DFT results

monoclinic Bi1 Sb3 Te6 (Cm) by HSE06 with spin–orbit coupling → thermoelectric power of the undoped crystal along its least conducting principal axis at 300 K 282 μV/K, thermoelectric power of the undoped crystal along its least conducting principal axis at 600 K 245 μV/K, thermoelectric power of the undoped crystal along its least conducting principal axis at 900 K 198 μV/K
monoclinic Ag2 O5 Te1 (Cc) by r2SCAN → mean phonon frequency ⟨ω⟩ for Ag atoms 136 cm^-1, mean phonon frequency ⟨ω⟩ for Te atoms 240 cm^-1, mean phonon frequency ⟨ω⟩ for O atoms 428 cm^-1
hexagonal As1 Ga1 O1 Sr1 (P6$_3$mc), calculated at 600 K by r2SCAN → κ$_L$ along a 4.9 W m-1 K-1, κ$_L$,b 4.9 W m-1 K-1, lattice thermal conductivity along the c axis 2.3 W m-1 K-1
CuCoPtS4 (Imma) by r2SCAN → closest Co–S contact distance 2.26 Å, closest Cu–S contact distance 2.29 Å, closest Pt–S contact distance 2.37 Å